compound & case & functional & remark & result \\
\hline
CH$_3$OH(a) → CH$_3$(a) + OH(a) on Ir(111) precovered with 2.9 × 10¹⁴ PF$_3$/cm² & periodic surface cell of 1.03 square nanometres & rev-vdW-DF2 & this method missed its lab check on clean surfaces' barriers & energy barrier for the surface reaction from the adsorbed initial state 1.95 eV; reverse activation barrier from the separately adsorbed products 1.97 eV; saddle-point energy with respect to the gaseous reactant 1.20 eV; ΔE$_a$,app (covered − clean), with gas-phase reference states -0.25 eV \\
formation of 2 NH$_2$* from N$_2$H$_4$* on Ru(0001) at a precoverage of 2.0 CH$_2$CHCHCH$_2$ nm⁻² & periodic surface cell of 1.02 square nanometres & r2SCAN+rVV10//rev-vdW-DF2 & the same calculation in rev-vdW-DF2 missed its lab check on clean surfaces' barriers & energy barrier for the surface reaction from the adsorbed initial state 0.46 eV; reverse activation barrier from the separately adsorbed products 2.50 eV; ΔE$_a$,app (covered − clean), with gas-phase reference states 0.67 eV \\